DFT results

| formula | system | theory | remark | result |
|---|---|---|---|---|
| surface of dried amorphous SiO₂, with exposed Si atoms under strain and 1.4 free OH per square nanometre | C atom (bonded to 3 H and C; C-C 1.48 Å) of intact adsorbed acetone, coverage 0.69 per nm² | HSE06 ΔSCF on r2SCAN+rVV10 geometries | its lab check passed, but had no case like this; one small patch, and a learned potential made the glass; the surface is metastable, as it has a lower form; at best metastable, as a reacted form is lower; less sure, as electrons probably drifted into a level that the hole pulls down | core-level C 1s binding energy (from the vacuum level of the adsorbate-free surface, calibrated to one measured line) 292.66 eV |
| non-crystalline InGaZnO₄ | O atom (bonded to 1 In, 1 Ga and 1 Zn; 3.22 Å from the defect) at interstitial H (charge +1; as a hydroxyl; nearest metals Zn at 2.4 Å, Ga at 2.5 Å, In at 2.8 Å, In at 2.9 Å and Zn at 2.9 Å) | HSE06 on r2SCAN geometries | such values missed their lab check; a learned potential made the glass; includes a lasting rearrangement of the glass | quadrupole coupling C_Q of ¹⁷O 4.53 MHz |
| bare (-111)-oriented monoclinic HfO₂ surface | ordered monolayer of the alcohol C4H10O (R-OH → RO* + H*, R = butyl, H* on a surface anion) | BEEF-vdW on rev-vdW-DF2 geometries | not checked against measurements; a small difference, which magnifies errors; at one density or more, protons moved, so the layer isn't quite the equation's product | reaction energy per added molecule (on going from 2.29 to 4.58 per nm², negative if favourable) -1.0 eV |
| clean Ru(0001) | (cyclopentadienyl)tris(dimethylamido)hafnium adsorbed on a full inhibitor layer of ethanethiol (bound by EtSH → C2H5S* + ½ H2; 6.3 per nm²), less one molecule per cell,, 1.57 nm² cell | r2SCAN+rVV10 | - | shortest distance from the molecule's Hf to an inhibitor's H 3.10 Å; height of the precursor's Hf above the undisturbed layer's top heavy atom 3.5 Å; net Bader charge of the adsorbed molecule 0.02 e |
| adsorbate-free Si(100) with tilted dimers in a p(2×2) arrangement | band of the Si-N stretch of N bonded to two C and Si (mixed with the motion of the slab's own bonds; symmetric N-C stretch of CH3 bonded to N; one mode per cell) at the reacting site after the step SiMe3(NMe2) → SiMe3* + NMe2*, 1.2 nm² cell | PBEsol | not checked against measurements; the product may have lower forms; rough, from few k-points | infrared intensity (per cell, summed over both in-plane directions) 21 km/mol |
| clean Mo(110) | reaction TaCl5 → TaCl4* + Cl* at a full inhibitor layer of (dimethylamino)trimethylsilane (bound by SiMe3(NMe2) → SiC5H14N* + ½ H2; 2.0 per nm²), less one molecule per cell,, 1.54 nm² cell, gas at 10 Pa | transition-state theory on r2SCAN+rVV10 | not checked against measurements; the product can fall back, so it assumes a further step that takes 1 s; with estimated vibrations | log10 of the net rate per site in s⁻¹, ignoring competing reactions (250 °C) 0.3; log10 of the net rate per site in s⁻¹, ignoring competing reactions (400 °C) 0.2; log10 of the net rate per site in s⁻¹, ignoring competing reactions (550 °C) 0.2 |